Computed values

| Crystal | Space group | Functional | Remark | ΔE_mix vs. Immm TaPSe and Immm TaPTe [meV per atom] |
|---|---|---|---|---|
| monoclinic P2 Se1 Ta2 Te1 | C2 | LDA | doubtful: it includes the strain energy of another functional's geometry | 29.92 |
| Ta4P4TeSe3 | C2 | LDA | doubtful: it includes the strain energy of another functional's geometry | 19.57 |